DFT results

| Compound | Symmetry | Method | Bulk modulus B0 [GPa] |
|---|---|---|---|
| Sr4TiN4 | P-1, triclinic | r2SCAN | 79 |